With Slack's formula on r²SCAN's elastic constants, we obtain for tetragonal BeSnP2 (I-42d, tetragonal) a lattice thermal conductivity at 300 K by Slack's formula of 17.5 W/(m K).
With Slack's formula on r²SCAN's elastic constants, we obtain for monoclinic BeSiBiP (Cc, monoclinic) a lattice thermal conductivity at 300 K by Slack's formula of 14.8 W/(m K).
Calculations on karrooite (magnesium dititanate) with Slack's formula on r²SCAN's elastic constants yield a lattice thermal conductivity at 300 K by Slack's formula of 9.2 W/(m K).
Calculations on orthorhombic Zn2VN3 (Cmc2_1, orthorhombic) with Slack's formula on r²SCAN's elastic constants yield a lattice thermal conductivity at 300 K by Slack's formula of 6.1 W/(m K).
With Slack's formula on r²SCAN's elastic constants, we obtain for beta-PtO2 (Pnnm) a lattice thermal conductivity at 300 K by Slack's formula of 11.5 W/(m K).
With Slack's formula on r²SCAN's elastic constants, we obtain for BeTe (F-43m) a lattice thermal conductivity at 300 K by Slack's formula of 29.2 W/(m K).
With Slack's formula on r²SCAN+U's elastic constants, we obtain for rhombohedral FeV3(PO4)6 (R3, rhombohedral) a lattice thermal conductivity at 300 K by Slack's formula of 4.79 W/(m K).